First-principles data

crystal, system, theory, remark, result
(001)-oriented anatase TiO2 after surface hydroxylation (4.7 × 10¹⁴ terminal OH groups/cm²), "Hf atom (bonded to 3 N and 5 C) of intact adsorbed HfCp(NMe2)3, adsorbed at an areal density of 0.78/nm²", r2SCAN+rVV10, "the real surface's full reconstruction is left out; at best metastable, as a reacted form is lower", minimum Hf–N bond length 2.03 Å; max. Hf-N bond distance 2.21 Å; minimum Hf–C bond length 2.48 Å; max. Hf-C bond distance 2.55 Å; perpendicular height above the outermost heavy atom of the adsorbate-free substrate 2.6 Å
clean p(2×2)-reconstructed Si0.5Ge0.5(100) surface with asymmetric dimers, "Hf atom (in C9H17HfN2; bonded to 2 N and 5 C, and to Ge of the surface) of reacted HfCp(NMe2)3 (split into C9H17HfN2 (on Ge) and C2H6N (on Si)), adsorbed at an areal density of 0.82/nm²", r2SCAN+rVV10, one random arrangement of the alloy; other products may be lower, minimum Hf–N bond length 2.00 Å; max. Hf-N bond distance 2.03 Å; minimum Hf–C bond length 2.48 Å; max. Hf-C bond distance 2.53 Å; hafnium–germanium bond distance to the surface 2.78 Å; perpendicular height above the outermost heavy atom of the adsorbate-free substrate 2.3 Å